HSE06 on r2SCAN geometries predicts that a Ga atom (neighbours O at 1.87, 1.93 and 1.96 Å; nearest metal Ga at 3.16 Å; 1.71 Å from the defect) with the most spin in its sphere at an O vacancy (charge +1; the missing O was bonded to 3 Ga; nearest metals Ga at 1.7 Å, Ga at 2.5 Å, Ga at 2.6 Å, Ga at 3.6 Å and Ga at 3.6 Å) in glassy Ga₂O₃ (remark: not checked against measurements; a learned potential made the glass; this method's Ga and In couplings were 30 to 70% too small in two measured radicals; the isotropic part lacks core polarization; this form is never the stable one in HSE06) has an isotropic ⁶⁹Ga hyperfine coupling of 4494 MHz, a principal ⁶⁹Ga hyperfine value (smallest in size) of 4416 MHz, a principal ⁶⁹Ga hyperfine value (middle in size) of 4417 MHz and a principal ⁶⁹Ga hyperfine value (largest in size) of 4650 MHz.

HSE06 on r2SCAN geometries predicts that a Ga atom (neighbours O at 1.85, 1.92, 1.93, 1.98 and 2.02 Å; nearest metal Ga at 2.79 Å; 4.83 Å from the defect) at an O vacancy (charge +1; the missing O was bonded to 3 Ga and 1 Zn; nearest metals Ga at 1.6 Å, Ga at 1.9 Å, Zn at 2.6 Å, Ga at 2.8 Å and Ga at 3.6 Å) in a-GaZnO (Ga:Zn = 5:1) (remark: not checked against measurements; a learned potential made the glass; this method's Ga and In couplings were 30 to 70% too small in two measured radicals; the isotropic part lacks core polarization; this form is never the stable one in HSE06) has an isotropic ⁶⁹Ga hyperfine coupling of 13.3 MHz, a principal ⁶⁹Ga hyperfine value (smallest in size) of 12.5 MHz, a principal ⁶⁹Ga hyperfine value (middle in size) of 12.5 MHz and a principal ⁶⁹Ga hyperfine value (largest in size) of 14.9 MHz.